## triclinic Ga₂La₈Si (P1̄, no. 2), neutral Ga self-interstitial (Gaᵢ), 33 atoms/cell
HSE03 results
density of states within about 0.4 eV of the Fermi energy: 0.895 states/eV per atom

## cubic thallium hexafluorogermanate (Fm3̄m, no. 225)
PET-MAD-S 1.6 (machine-learned potential) results
E_form: -2.49 eV/atom

## tetragonal BiZrSc (I4/mmm, no. 139), Ta atom occupying a Zr lattice site (Ta_{Zr}), substituted fraction x = 1/10
r2SCAN meta-GGA results
ΔE_sub: 0.90 eV

## monoclinic Ga₃InN₂As₂ (Cm, no. 8), (010)-oriented surface, 3.6 Å thick film
r²SCAN+D3(BJ) results
surface energy per unit area: 0.11 J/m^2